Computed values

formula  system  functional  remark  nuclear quadrupole coupling constant C_Q of ¹⁷O [MHz]  quadrupolar asymmetry parameter ηQ
amorphous InGaZnO4 (cooled at 3 K/ps)  O atom (bonded to 2 In and 1 Ga; 3.77 Å from the defect) at an O vacancy holding one H (charge +1; as H on metal; the missing O was bonded to 2 Ga and 1 Zn; nearest metals Ga at 1.8 Å, Ga at 2.0 Å, Zn at 2.7 Å, Zn at 2.9 Å and Zn at 3.2 Å)  r²SCAN  such values missed their lab check; a learned potential made the glass  5.74  0.16